GaAlN2 (P3m1, no. 156), -3% biaxial strain parallel to (0001) by GLLB-SC → conduction-band effective mass 0.27 m_0
CuMnSb (I-4m2, no. 119), uniaxial strain ∥ [001]: +1% by DFT (PBEsol) → cell volume per atom 17.9 Å³/atom
GeSb2Se4 (I-4m2) by RPBE (remark: without LO-TO splitting) → highest phonon wavenumber at q = 0 (without LO–TO splitting) 129 cm^-1
CoCuSn2 (P-3m1), -2.4% biaxial strain in the (11-20) plane, other dimensions held by optB86b-vdW → DOS within ~0.2 eV of EF 0.603 states/eV per atom, average band velocity magnitude at EF 5.730 10⁵ m/s, strain energy 16.55 meV per atom, avg. in-plane stress (+ = tension) -6.518 GPa
Te2V2O9 (Fdd2, no. 43), +1% biaxial strain parallel to (001) by DFT (PBE) → maximum distance from V to its first-shell neighbors 2.097 Å, ε⊥ (normal to the (001) plane) -0.415 %
NbPt2Se6 (C2/m) by r2SCAN+rVV10 → calculated bandgap 0.00 eV
ScInAlGaN4 (Imma, no. 74) by DFT (PBEsol) (remark: doubtful: the k-points may have missed a band edge, or a crossing of bands) → reciprocal of the direction-averaged inverse hole effective mass 0.632 m_0
WMo3S5Se3 (Cm, no. 8) by DFT (PBE) → calculated bandgap 0.76 eV
CoPtGeSi (P21, no. 4), uniaxial strain ∥ [100]: -2.4% by DFT (PBE) → maximum distance from Pt to its first-shell neighbors 2.971 Å, average transverse strain 1.071 %
Ti8C5 (R-3m) by DFT (PBEsol) → cell volume per atom 12.1 Å³/atom
HgZn3S4 (P3m1, no. 156), +0.75% biaxial strain parallel to (0001) by PET-OMat-S (machine-learned potential) → cell volume per atom 22.0 Å³/atom
RbO3Cl (R3m), +1.6% uniaxial strain along [1-100] by PBE0 → calculated bandgap 7.75 eV
K2Ba3Sr3 (R3m, no. 160) by SevenNet-0 (machine-learned potential) → Hill-averaged shear modulus GH 5.36 GPa, Hill-averaged Young's modulus 14.50 GPa, c11 29.28 GPa, c12 13.07 GPa, c13 8.51 GPa, c33 29.03 GPa
CdHgSSe (P3m1, no. 156) by DFT (PBE) (remark: doubtful: it includes the strain energy of another functional's geometry) → formation enthalpy -0.36 eV per atom
AlCoPtNi (Pmmm, no. 47) by DFT (PBEsol) → maximum distance from Al to its first-shell neighbors 2.604 Å
Hg2Nb2O7 (Fd-3m, no. 227), -0.5% biaxial strain parallel to (001) by HSE06+D3(BJ)-ATM → calculated Eg (direct) 2.707 eV